DFT (r2SCAN) gives hexagonal AcNi3Cu2 (P6/mmm, #191) an average partial charge on actinium by Bader partitioning of 1.59 e, an average partial charge on nickel by Bader partitioning of -0.36 e and an average partial charge on copper by Bader partitioning of -0.26 e.
r²SCAN+rVV10 gives monoclinic CsNiNpSe3 (P21/m, #11) an average partial charge on cesium by Bader partitioning of 0.80 e, an average partial charge on nickel by Bader partitioning of 0.45 e, an average partial charge on neptunium by Bader partitioning of 1.82 e and an average partial charge on selenium by Bader partitioning of -1.02 e.
DFT (r2SCAN) gives tetragonal Ag2ZrSn (P4/mmm, #123) an average partial charge on silver by Bader partitioning of -0.43 e, an average partial charge on zirconium by Bader partitioning of 1.42 e and an average partial charge on tin by Bader partitioning of -0.55 e.
r²SCAN+rVV10 predicts that cubic Cs2LiAmI6 (Fm-3m, #225) has an average partial charge on cesium by Bader partitioning of 0.86 e, an average partial charge on lithium by Bader partitioning of 0.91 e, an average partial charge on americium by Bader partitioning of 1.69 e and an average partial charge on iodine by Bader partitioning of -0.72 e.